HSE06 gives the In_{Zn}-V_{Zn} associate in wurtzite ZnO (P63mc) (charge +1, spin 1, about Cs symmetry, nucleus: Zn with 4 O at 1.94 to 2.00 Å, 2.0 Å from the atom with the most spin, mean of 2 alike, the higher in isotropic coupling's size of 2 such) (remark: the isotropic part lacks core polarization) a ⁶⁷Zn isotropic hyperfine interaction A_iso of -9.79 MHz and a b(⁶⁷Zn) (hyperfine convention A∥ = a + 2b) of -0.95 MHz.

r2SCAN on HSE06 geometries predicts that the Si_{Ga}-V_{In} associate in InGaZnO4 (P2/m) (Ga and Zn ordered in rows, charge -1, spin 1/2, on the In site with 6 O at a mean 2.19 Å, about C1 symmetry, nucleus: Zn with 5 O at 1.96 to 2.18 Å, 2.02 Å from the atom with the most spin) (remark: the isotropic part lacks core polarization) has a ⁶⁷Zn isotropic hyperfine interaction A_iso of -28.3 MHz and a b(⁶⁷Zn) (hyperfine convention A∥ = a + 2b) of 3.78 MHz.